Formula & Space group & System & Method & Static k value \\
\hline
Tl3VSe4 & I-43m & +3% biaxial strain in the (111) plane & r²SCAN & 23.0 \\
CsCl$_3$ & R$\bar{3}$m & - & PBEsol & 8.9 \\
Ba$_3$AlO$_4$F & I4/mcm & - & r2SCAN+D3(BJ)-ATM & 19.9 \\
Cs$_3$LaY$_2$S$_6$ & Cm & - & PBEsol & 12.8 \\